DFT results

| Formula | System | Functional | Remark | Activation energy from the adsorbed state [eV] | Transition-state energy relative to the separated reactants [eV] | Ea,rev [eV] |
|---|---|---|---|---|---|---|
| α-cristobalite SiO2(101) slab terminated by 4.9 single Si–OH groups per nm² of surface | etch step (*O)3SiCl + HCl(g) → (*O)2SiCl2 + *OH (HCl breaking the Si-O back bond), A_cell = 1.63 nm² | HSE06-D3(BJ)//r²SCAN+rVV10 with a CCSD(T) cluster correction | r2SCAN+rVV10 missed its lab check on barriers | 1.89 | 1.55 | 0.53 |